First-principles data

compound, symmetry, experimental value, method, magnetization M [μB per atom]
AgBr8H2Pu, P-1, -, r2SCAN+rVV10, 0.2
Cu2NiSe3, Cc, -, r2SCAN, 0.0
Ta2Co3Ir3, Pmmm, -, r2SCAN, 0.0
GdSSe, P21/c, -, r2SCAN, 0.0
AcEuMg2, P4/mmm, -, r2SCAN, 0.0
Na5FeCl8, Cmmm, -, r2SCAN+U+rVV10, 0.0
AmCl6Cs2, I4/mmm, -, r2SCAN+rVV10, 0.6
Am3Fr2O6, C2/m, -, r2SCAN, 1.5
Eu2LaNSn, P4/mmm, -, r2SCAN+rVV10, 2.8
TlMgNpCl6, P-31c, -, r2SCAN+U, 0.4
AlLa2Mg, Imm2, -, r2SCAN, 0.1
HfIrNiSc, F-43m, -, r2SCAN, 0.0
GaGd3O, Pm-3m, -, r2SCAN, 0.0
Ba2SnZn5, Cmcm, -, r2SCAN, 0.1
Ca2O6TiW, P-1, -, r2SCAN+U, 0.0
RhPt2Ag, R-3m, -, r2SCAN, 0.2
Fe2HfTi, P4/mmm, -, r2SCAN, 0.0
Ag2Cl5Cu2, P21/m, -, r2SCAN+rVV10, 0.0
C2CaFeRh, I-4m2, -, r2SCAN, 0.0
FeNb6V, I4/mmm, -, r2SCAN, 0.0
LaZrS3, Pnma, -, r2SCAN, 0.0
C16H20NiO10, P-1, -, r2SCAN+rVV10, 0.0
CaCeFeN3, P21/m, -, r2SCAN, 0.0
KCrP2Se5S2, C2, -, r2SCAN+rVV10, 0.0
CsS2Yb, P63/mmc, -, r2SCAN+rVV10, 0.0
Cl6Cs2MnZn, Fm-3m, -, r2SCAN+U+rVV10, 0.0
K3Cr3TaSe8, R-3m, -, r2SCAN+rVV10, 0.7
AlCeGeO, P4/nmm, -, r2SCAN, 0.2
Co2Ga4RuY, R-3m, -, r2SCAN, 0.0
GaIrU, P-62m, "saturation moment per atom 0.333 μB (Fe2P type, polycrystal, 4.2 K, spontaneous moment)", r2SCAN, 0.0
Cr3MgS8V, R3m, -, r2SCAN, 0.7
K2NiNp3O12, C2/m, -, r2SCAN, 0.2